{"compound": "orthorhombic BiAgSBr2", "space_group": "Cmcm", "system": "V_Ag⁰, 30 atoms/cell", "method": "r²SCAN+D3(BJ)", "average nearest-neighbor outward relaxation at the defect site [Å]": -0.035, "max. displacement of host atoms [Å]": 0.110}
{"compound": "(1 1 0)-oriented cubic IrBaCsH6 surface", "space_group": "F-43m", "system": "slab thickness = 11.7 Å", "method": "DFT-HSE06", "calculated smallest valence-to-conduction band gap at the same k-point [eV]": 3.820}
{"compound": "2H-TaSe2", "space_group": "P63/mmc", "system": "C substituting for Se, 1 in 16", "method": "r²SCAN+D3(BJ)", "substitution energy E_sub [eV]": 2.43}
{"compound": "trigonal CaSrGe", "space_group": "P31m", "system": "Ta_Sr, site fraction 1/9", "method": "DFT-PBEsol", "substitution energy E_sub [eV]": 3.59}
{"compound": "(1 0 0)-oriented orthorhombic ZnIrY surface", "space_group": "Cmcm", "system": "slab thickness = 8.3 Å", "method": "DFT-HSE06", "remark": "doubtful: it includes the strain energy of another functional's geometry", "surface energy [J m-2]": 1.43}
{"compound": "WPt8", "space_group": "I4/mmm", "system": "Ag substituting for Pt (next to 10 Pt and 2 W), 1 in 24", "method": "DFT-r2SCAN", "substitution energy E_sub [eV]": 0.60}
{"compound": "Sc2PAs", "space_group": "P63/mmc", "method": "MACE-MPA-0 (machine-learned potential)", "ΔH_f [eV/atom]": -1.40}
{"compound": "(1 1 0)-oriented bcc iron surface", "space_group": "Im-3m", "system": "slab thickness = 11.8 Å", "method": "DFT-PBEsol", "surface energy [J m-2]": 2.89, "lab value": "Fe (Im-3m): mean surface energy = 2.1 J/m² (generally measured just below the melting point)"}
{"compound": "tetragonal Cu4FeSe4", "space_group": "I-42m", "method": "DFT-PBEsol", "calculated bandgap [eV]": 0.00}
{"compound": "monoclinic RhRbCs3O4", "space_group": "Cm", "method": "MACE-MPA-0 (machine-learned potential)", "ΔH_f [eV/atom]": -1.20}
{"compound": "rhombohedral HfSeH2", "space_group": "R-3m", "system": "2D slab, 1-layer", "method": "DFT-PBEsol", "calculated smallest valence-to-conduction band gap at the same k-point [eV]": 0.911}
{"compound": "WS2O", "space_group": "P4/mmm", "method": "DFT-PBEsol", "electronic density of states near the Fermi level (within about 0.4 eV) [states/eV per atom]": 0.306, "isotropic shear modulus μ (Hill approximation) [GPa]": 62.40, "polycrystalline Young's modulus (Hill) [GPa]": 162.5, "Poisson's ratio ν_H in the Hill approximation": 0.302, "polycrystalline longitudinal elastic wave velocity v_l [km s⁻¹]": 6.432, "v_t (polycrystal) [km s⁻¹]": 3.426}
{"compound": "wurtzite-stannite Cu2ZnGeS4", "space_group": "Pmn21", "system": "Te substituting for S (site 2 of 3), 1 in 16", "method": "SG4", "substitution energy E_sub [eV]": 1.13}
{"compound": "tetragonal MoZr2Si2", "space_group": "P4/mbm", "system": "Ga_Si, site fraction 1/12", "method": "PET-OMat-S (machine-learned potential)", "substitution energy E_sub [eV]": 0.80}
{"compound": "(0 1 0)-oriented orthorhombic Al5Ru6Ti surface", "space_group": "Cmmm", "system": "slab thickness = 6.3 Å", "method": "r²SCAN+SOC", "remark": "doubtful: it includes the strain energy of another functional's geometry", "surface energy [J m-2]": 2.41}
{"compound": "monoclinic HgPH3", "space_group": "P21/m", "method": "TASK", "calculated bandgap [eV]": 3.38}
{"compound": "Sc2CoAl8", "space_group": "P4/mmm", "system": "Nb substituting for Sc, 1 in 8", "method": "optB88-vdW", "remark": "doubtful: it includes the strain energy of another functional's geometry", "substitution energy E_sub [eV]": 0.83}
{"compound": "NaLi2AgI4", "space_group": "I-42m", "system": "(100) surface, 6.6 Å film", "method": "DFT-HSE06", "conduction band minimum below the vacuum level [eV]": 2.98}
{"compound": "tetragonal ZnPd2Y3", "space_group": "P4/mmm", "method": "DFT-PBEsol", "electronic density of states near the Fermi level (within about 0.4 eV) [states/eV per atom]": 0.701}
{"compound": "orthorhombic HgSe (mercuric selenide)", "space_group": "Pmmn", "system": "(0 0 1) face, slab thickness = 6.4 Å", "method": "HSEsol", "calculated bandgap [eV]": 1.08, "lab value": "bulk HgSe (F-43m): band gap = 0.0 eV (zero-gap material)"}
{"compound": "rhombohedral Zr5P2S4", "space_group": "R-3m", "system": "V_S⁰ (6-fold site), 33-atom supercell, elemental reference states", "method": "DFT (LDA)", "remark": "doubtful: it includes the strain energy of another functional's geometry", "E_form [eV]": 5.12}
{"compound": "(0 0 1)-oriented tetragonal Pd4ScAs2 surface", "space_group": "P42/mnm", "system": "slab thickness = 10.0 Å", "method": "DFT-r2SCAN", "mean nearest-neighbor separation [Å]": 2.524, "z_max − z_min of the slab's atomic positions [Å]": 8.191, "separation of the closest pair of atoms [Å]": 2.461}
{"compound": "InYI6", "system": "Y_In⁰ in a sheet, 32 atoms/cell", "method": "mTASK", "conduction band minimum below the vacuum level [eV]": 4.04}
{"compound": "Cu2ZnSiSSe3", "space_group": "Cm", "method": "DFT-PBEsol", "lowest q = 0 optical phonon frequency ν_opt (minus sign if imaginary) [cm⁻¹]": 64.14}
{"compound": "hexagonal Ni2BaGe", "space_group": "P63/mmc", "method": "DFT-HSE06", "electronic density of states near the Fermi level (within about 0.4 eV) [states/eV per atom]": 0.511}
{"compound": "LiMnPt2Sn2", "space_group": "P-4m2", "method": "r²SCAN+rVV10", "electronic density of states near the Fermi level (within about 0.4 eV) [states/eV per atom]": 0.482, "spin polarization around the Fermi energy [%]": -12.50, "highest spin magnetic moment among all atomic sites [μ_B]": 4.152, "excess enthalpy over a mechanical mixture of F-43m LiPtSn and F-43m MnPtSn [meV/atom]": 4.424}
{"compound": "tetragonal CoMgB", "space_group": "P4/nmm", "system": "V_Co⁰, 24 atoms/cell", "method": "DFT-PBEsol", "electronic density of states near the Fermi level (within about 0.4 eV) [states/eV per atom]": 0.321}
{"compound": "cubic Zn3BeS4", "space_group": "P-43m", "method": "AM05+U", "reciprocal of the direction-averaged inverse hole effective mass [m_e]": 0.475, "isotropic shear modulus μ (Hill approximation) [GPa]": 43.10, "polycrystalline Young's modulus (Hill) [GPa]": 109.8, "elastic stiffness coefficient c11 [GPa]": 118.8, "elastic stiffness coefficient c12 [GPa]": 62.38, "elastic stiffness coefficient c44 [GPa]": 57.30}
{"compound": "monoclinic Au2Pd6Zr", "space_group": "C2/m", "method": "EAM (force field)", "isotropic shear modulus μ (Hill approximation) [GPa]": 29.59, "polycrystalline Young's modulus (Hill) [GPa]": 83.60, "Poisson's ratio ν_H in the Hill approximation": 0.412, "polycrystalline longitudinal elastic wave velocity v_l [km s⁻¹]": 3.954, "v_t (polycrystal) [km s⁻¹]": 1.526, "θ_D from elastic constants [K]": 203.1}
{"compound": "rhombohedral Al5B2N7", "space_group": "R3m", "method": "DFT-HSE06", "remark": "doubtful: it includes the strain energy of another functional's geometry", "ΔH_f [eV/atom]": -1.16}
{"compound": "tetragonal Ga4CuPt3Ca2", "space_group": "P-4m2", "system": "Na_Ca, site fraction 1/8", "method": "DFT-r2SCAN", "substitution energy E_sub [eV]": 1.51}
{"compound": "(1 0 0)-oriented tetragonal GaRhSr surface", "space_group": "P4/nmm", "system": "slab thickness = 17.4 Å", "method": "HISS", "remark": "doubtful: it includes the strain energy of another functional's geometry", "surface energy [J m-2]": 1.05}